Computed values

[PET-OMat-S (machine-learned potential)] CuAg5Sn2 (space group Pm): Hill shear modulus = 15.50 GPa, modulus of elasticity (Hill average) = 43.50 GPa, polycrystalline Poisson's ratio ν (Hill average) = 0.403, longitudinal sound speed in the polycrystalline material = 3.199 km/s, polycrystalline shear wave velocity = 1.288 km/s, ΘD (elastic) = 163.7 K